compound  case  method  remark  O K-edge onset energy (σ = 0.25 Mb) [eV]  intensity-weighted mean energy of the O K-edge absorption (528–548 eV) [eV]  photon energy of the 1st of 2 absorption maxima at the oxygen K edge [eV]  energy of the 2nd of 2 peaks in the O K-edge XANES [eV]
InGaZnO4 in the amorphous state  O atom (neighbours Zn at 1.87 Å (which has 4 O), In at 2.07 Å (6 O), In at 2.18 Å (5 O), In at 2.60 Å (6 O)), pristine, quenched model 2, 1 eV broadening, energies calibrated against the measured ZnO peak  r2SCAN with a full core hole  such values missed their lab check; a learned potential made the glass  531.76  538.51  533.3  538.5